## Be2Zn3CdSe2Te4 (C2)
HSE06 hybrid DFT results
shortest distance from Be to its first shell of neighbours: 2.352 Å
longest distance from Be to its first shell of neighbours: 2.469 Å